We ran PBEsol ΔSCF on r2SCAN+rVV10 geometries on a surface Hf atom (bonded to 6 O and H; 0.9 Å below the adsorbate-free surface's top heavy atom; one of 2 alike) beside intact adsorbed trisilylamine on bare monoclinic HfO2(-111) (coverage 0.76 per nm²) (remark: its lab check passed, but had no case like this; its calibration, in a metal, may not carry over; at best metastable, as a reacted form is lower; less sure for a transition metal in a compound) and found that its Hf 4f7/2 core-level binding energy (CLBE, from the surface's pre-adsorption vacuum level, aligned to one measured peak) is 21.28 eV.